Calculated properties

Calculations on orthorhombic trinickel boride (Pnma, orthorhombic) with r2SCAN yield a net moment of 0.00 μB/atom.

With r2SCAN, we obtain for orthorhombic potassium tetrafluoroindate (Cmcm, orthorhombic) a net moment of 0.00 μB/atom.

With r2SCAN, we obtain for hexagonal Sn₃CuHf₅ (P6₃/mcm, hexagonal) a net moment of 0.00 μB/atom.

With r2SCAN, we obtain for monoclinic Ga₃Fe₂Mn (C2/m, monoclinic) a net moment of 0.00 μB/atom.

Calculations on triclinic Mn₃Li₂Si₂O₈ (P1, triclinic) with r²SCAN+U yield a net moment of 0.00 μB/atom.

With optB86b-vdW, we obtain for orthorhombic GaPSe₂S₂ (P222, orthorhombic) a net moment of 0.00 μB/atom.

Calculations on orthorhombic AlSr₃Sb₃ (Cmce, orthorhombic) with r2SCAN yield a net moment of 0.00 μB/atom.

With r2SCAN, we obtain for Ti2SbP (P63/mmc) a net moment of 0.00 μB/atom.

Calculations on NiGaSn (Pnma) with r2SCAN yield a net moment of 0.00 μB/atom.

With r2SCAN, we obtain for CuZn2AlSe4 (Cm) a net moment of 0.00 μB/atom.

Calculations on monoclinic Al₄Ta₁₁ (P2/m, monoclinic) with r2SCAN yield a net moment of 0.00 μB/atom.

With r2SCAN, we obtain for tetragonal ordered Ag₂Te₀.₅S₂.₅ (I4/m, tetragonal) a net moment of 0.00 μB/atom.

With r²SCANh, we obtain for triclinic VTi₁₅O₂₄ (P1, triclinic) a net moment of 0.03 μB/atom.

Calculations on monoclinic Mo₂InCuO₈ (C2/c, monoclinic) with r2SCAN yield a net moment of 0.00 μB/atom.

With r2SCAN, we obtain for tetragonal AlAgGeTe₄ (I4̄, tetragonal) a net moment of 0.00 μB/atom.

With r²SCANh, we obtain for cubic ZrMnSr₂O₆ (Fm3̄m, cubic) a net moment of 0.00 μB/atom.

With HSE06, we obtain for Ca2MoO5 (P1) a net moment of 0.00 μB/atom.

With r2SCAN, we obtain for tetragonal MnMgTe₂ (I4̄2d, tetragonal) a net moment of 0.00 μB/atom.

Calculations on monoclinic InYS₃ (P2₁/m, monoclinic) with r²SCANh yield a net moment of 0.00 μB/atom.

With r2SCAN, we obtain for tetragonal Mo₃Si₄ (I4/mmm, tetragonal) a net moment of 0.00 μB/atom.

With r²SCAN+U, we obtain for orthorhombic MoMgO₃ (Pnma, orthorhombic) a net moment of 0.00 μB/atom.

Calculations on Cu6MgO8 (Fm-3m) with r2SCAN (remark: the magnetic order is undecided) yield a net moment of 0.13 μB/atom.

With r2SCAN, we obtain for tetragonal ZnPdZr₆ (I4/mmm, tetragonal) a net moment of 0.00 μB/atom.

With r2SCAN, we obtain for monoclinic AgLiF₂ (C2/m, monoclinic) a net moment of 0.00 μB/atom.